Simulation summary

With rSCAN, we obtain for InGaSb [P63/mmc] (remark: doubtful: the cell and its end members may not have kept one structure) a ΔE_mix vs. P63/mmc In2Sb and P63/mmc Ga2Sb of 8.142 meV per atom.